DFT results

[WC] cubic TiNbMoCu (F-43m, #216), (001) biaxial strain, ε = -1%: average DOS within approximately ±0.2 eV of the Fermi level = 0.998 states/eV per atom, Fermi velocity averaged over the Fermi surface = 3.337 10⁵ m/s
[GGA-PBEsol] tetragonal ZrPt2Ag (I4/mmm, #139): bulk modulus B0 = 206 GPa
[GW (G0W0@r²SCAN)] monoclinic Sr2CaPbTe4 (P2/m, #10), +1.5% uniaxial deformation along [001], cell otherwise fixed: theoretical smallest direct gap = 3.073 eV
[optB88-vdW] monoclinic ScBiSe3 (P2_1/m, #11): average electron effective mass = 0.58 m_0
[r²SCAN] Fe8B3C (P422): average DOS within approximately ±0.4 eV of the Fermi level = 0.470 states/eV per atom, spin polarization near the Fermi level = -42.11 %, maximum local spin moment = 2.467 Bohr magnetons
[GGA-PBEsol] Ti3MoSi2Ge2 (Pmm2): min. optical phonon freq. at Γ (imag. as negative) = 93.03 cm-1, electron-phonon coupling parameter = 0.403, electron mean free path λ (300 K) = 5.202 nm
[HSE06] orthorhombic PtTe (Cmcm, #63): average DOS within approximately ±0.4 eV of the Fermi level = 0.444 states/eV per atom
[GGA-PBEsol] rhombohedral SrPd2Ga (R-3m, #166): average DOS within approximately ±0.2 eV of the Fermi level = 0.471 states/eV per atom, Fermi velocity averaged over the Fermi surface = 6.222 10⁵ m/s, G_VRH = 26.15 GPa, Young's modulus E in the Hill approximation = 68.94 GPa, stiffness matrix element C11 = 132.7 GPa, stiffness matrix element C12 = 62.04 GPa
[WC] SrNi2Si2 (I4/mmm) (remark: doubtful: it includes the strain energy of another functional's geometry): formation energy = -0.59 eV per atom
[r²SCAN] Ni3Sn4 (C2/m), +2.4% shear strain between [010] and [100]: average DOS within approximately ±0.2 eV of the Fermi level = 0.396 states/eV per atom, strain energy = 1.707 meV atom⁻¹, σ_shear = 1.259 GPa
[PET-OMat-S (machine-learned potential)] orthorhombic Al3Ga2N4P (Imm2, #44): mean atomic volume = 12.5 Å3/atom
[MS-B86bl] trigonal In3Al3P5Sb (P3m1, #156): average DOS within approximately ±0.4 eV of the Fermi level = 0.073 states/eV per atom
[MACE-MPA-0+D3(BJ) (machine-learned potential)] monoclinic NaLa2TaS3O3 (Pc, #7) (remark: doubtful: the cell and its end members may not have kept one structure): excess enthalpy over a mechanical mixture of P21/c NaLa2TaO6 and P21/c NaLa2TaS6 = 47.47 meV atom⁻¹
[GGA-PBEsol] monoclinic SnCd3STe3 (Pm, #6): mass density = 6.853 g/cm3, average nearest-neighbor distance ⟨dNN⟩ = 2.801 Å, unit cell dimension a = 4.236 Å, lattice parameter b = 8.424 Å, c = 5.912 Å, angle between the a and c axes of the conventional cell = 90.32 degrees
[PET-OMat-S (machine-learned potential)] monoclinic Ni5PtB6 (Cm, #8): formation energy = -0.08 eV per atom
[GGA-PBEsol] Ca4As2BrI (R-3m), +4.5% shear strain between [11-20] and [1-100] (remark: without LO-TO splitting): highest optical phonon frequency at Γ = 237 cm-1
[HSE06] trigonal ZrTi4VN6 (P3m1, #156): average DOS within approximately ±0.4 eV of the Fermi level = 0.346 states/eV per atom
[r²SCAN] Hf2CN (Pmmn): electron-phonon coupling parameter = 0.370, electron mean free path λ (300 K) = 11.82 nm
[GGA-PBEsol] tetragonal Rb2TeO4 (rubidium tellurate) (I4/mmm, #139): Debye temperature from elastic constants = 338.0 K
[GGA-PBEsol] La10PN (P2/m): bulk modulus B0 = 28 GPa
[evGW@r²SCAN] 4H-zinc monosulfide, at 5 GPa: theoretical E_gap = 4.33 eV [lab value: ZnS (4H, P63mc) at ambient pressure: band gap 3.85 eV]
[LDA] FeNiCu2 (I-4m2): theoretical E_gap = 0.00 eV
[HSE06] orthorhombic BaSrFe4P2As2 (Amm2, #38): average DOS within approximately ±0.4 eV of the Fermi level = 0.318 states/eV per atom, G_VRH = 59.97 GPa, Young's modulus E in the Hill approximation = 147.6 GPa, max. Γ phonon freq. (computed cell) = 432.8 cm-1, Poisson's ratio from the Hill-averaged bulk and shear moduli = 0.231, polycrystalline longitudinal sound velocity = 5.241 km/s
[AM05] hexagonal BaNi3Zn2 (P6/mmm, #191): formation energy = -0.09 eV per atom
[GGA-PBEsol] rhombohedral Be6ZnS2Se5 (R3m, #160): average electron effective mass = 0.36 m_0
[EAM (force field)] rhombohedral Ta2W4Mo (R-3m, #166), uniaxially strained by +0.8% along [0001]: strain energy = 1.034 meV atom⁻¹, σ (uniaxial, tension positive) = 2.510 GPa
[r²SCAN] cubic GaSbO4 (gallium antimonate) (F-43m, #216) (remark: doubtful: two programs disagree under PBEsol; without LO-TO splitting): highest optical phonon frequency at Γ = 1013 cm-1
[GGA-PBEsol] YNiSi (P4/nmm): basal-plane ρλ = 10.92 10⁻¹⁶ Ω m², ρ × λ parallel to the c axis = 18.07 10⁻¹⁶ Ω m², Poisson's ratio from the Hill-averaged bulk and shear moduli = 0.276, polycrystalline longitudinal sound velocity = 5.651 km/s, vt (polycrystal) = 3.144 km/s, Debye temperature from elastic constants = 403.5 K
[GGA-PBEsol] trigonal BaLaNi2Sb2 (P-3m1, #164): mean atomic volume = 25.0 Å3/atom
[PET-OMat-S (machine-learned potential)] cubic AuAgCuZn (F-43m, #216): formation energy = -0.09 eV per atom
[GGA-PBEsol] NbO-type molybdenum mononitride: average DOS within approximately ±0.2 eV of the Fermi level = 0.386 states/eV per atom, isotropically averaged Drude plasma energy = 5.454 eV, product of resistivity and electron mean free path, averaged over directions = 9.528 10⁻¹⁶ Ω m²
[BEEF-vdW] tetragonal P2O2Se (I4/mmm, #139) (remark: without LO-TO splitting): highest optical phonon frequency at Γ = 448 cm-1